Calculated properties

| compound | symmetry | system | method | result |
|---|---|---|---|---|
| RhCo3Ni2Ga6 | I4/mmm, #139 | - | r²SCAN | lattice constant a 4.097 Å; lattice constant c 17.47 Å; density 9.236 g/cm³; mean distance to the nearest neighbour 2.506 Å; shortest distance from Co to its first shell of neighbours 2.499 Å; longest distance from Co to its first shell of neighbours 2.538 Å |
| Cu2Al2SeTe3 | C2, #5 | - | r²SCAN | lattice constant a 13.12 Å; lattice constant b 5.930 Å; lattice constant c 5.935 Å; density 5.159 g/cm³; mean distance to the nearest neighbour 2.492 Å; β of the conventional cell 116.4 ° |
| Ti3Ta2NbGe4 | Amm2, #38 | biaxially strained by +1% in the (001) plane | r²SCAN | lattice constant a 3.532 Å; lattice constant b 9.682 Å; lattice constant c 9.588 Å; density 9.004 g/cm³; mean distance to the nearest neighbour 2.581 Å; shortest distance from Nb to its first shell of neighbours 2.624 Å |
| Hf2GaC | R3m, #160 | pressure: 6 GPa | r²SCAN | lattice constant a 3.227 Å; lattice constant c 20.83 Å; density 11.64 g/cm³; mean distance to the nearest neighbour 2.401 Å; shortest distance from Hf to its first shell of neighbours 2.223 Å; longest distance from Hf to its first shell of neighbours 2.261 Å |
| Cu4ZnCdSi2S4Se4 | P1, #1 | [010] axis strained uniaxially by +1% | r²SCAN | lattice constant a 6.581 Å; lattice constant b 6.698 Å; lattice constant c 7.721 Å; density 4.803 g/cm³; mean distance to the nearest neighbour 2.261 Å; shortest distance from S to its first shell of neighbours 2.140 Å |
| Ta4VMn5 | P4/mmm, #123 | biaxially strained by +2% in the (001) plane | r²SCAN | lattice constant a 3.072 Å; lattice constant c 14.90 Å; density 12.39 g/cm³; mean distance to the nearest neighbour 2.627 Å; shortest distance from Ta to its first shell of neighbours 2.646 Å; longest distance from Ta to its first shell of neighbours 3.072 Å |
| Hf3Zr2N4 | C2/m, #12 | biaxially strained by +1.2% in the (001) plane | r²SCAN | lattice constant a 10.72 Å; lattice constant b 3.237 Å; lattice constant c 7.902 Å; density 10.79 g/cm³; mean distance to the nearest neighbour 2.226 Å; shortest distance from N to its first shell of neighbours 2.198 Å |
| Ce2Ru2Al2C | C2/m, #12 | - | PBEsol | lattice constant a 10.77 Å; lattice constant b 4.240 Å; lattice constant c 7.089 Å; density 7.137 g/cm³; mean distance to the nearest neighbour 2.274 Å; β of the conventional cell 128.0 ° |
| Mg2Y3Al | P-3m1, #164 | - | r²SCAN | lattice constant a 5.273 Å; lattice constant c 6.467 Å; density 3.651 g/cm³; mean distance to the nearest neighbour 3.207 Å |
| SmMn2Sn2 | I4/mmm, #139 | - | PBEsol | lattice constant a 4.326 Å; lattice constant c 11.60 Å; density 7.612 g/cm³; mean distance to the nearest neighbour 2.775 Å |
| CuGaP2Se6 | P-31c | - | r2SCAN+D3(BJ) | lattice constant a 6.241 Å; lattice constant c 13.18 Å; density 4.999 g/cm³; mean distance to the nearest neighbour 2.283 Å |
| U2Ni3Al | P63/mmc, #194 | [11-20] axis strained uniaxially by +2.4% | PBEsol | lattice constant a 5.146 Å; lattice constant c 7.573 Å; density 12.79 g/cm³; mean distance to the nearest neighbour 2.503 Å; shortest distance from U to its first shell of neighbours 2.626 Å; longest distance from U to its first shell of neighbours 3.262 Å |